Calculated properties

Compound, Space group, Case, Functional, Result
Mg2PN3, Cmc21, "Nb substituting for Mg, 1 in 12", DFT-r2SCAN, total spin magnetic moment of the cell 3 μ_B
Sr₂La₂O₅, "Cmce, orthorhombic", "barium at the lanthanum position, 1 in every 8 substituted", DFT-r2SCAN, total spin magnetic moment of the cell 0.909 μ_B; maximum site-projected spin moment 0.127 μ_B
AsP₃, "R3, rhombohedral", "neutral vacant phosphorus site, supercell size: 36 atoms", SCAN+rVV10, total spin magnetic moment of the cell 1 μ_B; maximum site-projected spin moment 0.276 μ_B
RaGa₂Br₆, -, "neutral vacant radium site in a sheet, supercell size: 36 atoms", DFT-PBEsol, total spin magnetic moment of the cell 2 μ_B; maximum site-projected spin moment 0.067 μ_B